Computed values

## Co(tmeda)Cl2 adsorbed on Si-terminated CoSi2(111) precovered with 8.1 H per nm², 1.49 nm² cell, tmeda: tetramethylethylenediamine
rev-vdW-DF2 results
remark: an adsorbed state may be short-lived; it may split as it lands; the layer has a lower arrangement that the search missed
shortest adsorbate-surface Co-Co bond length: 2.33 Å
d_min(Co–Si), adsorbate Co to surface Si: 2.38 Å
d_min(N–Si), adsorbate N to surface Si: 2.28 Å
d_min(Cl–Si), adsorbate Cl to surface Si: 2.27 Å
longest C-N bond length in the adsorbate: 1.49 Å
d_C–C of the adsorbed species: 1.53 Å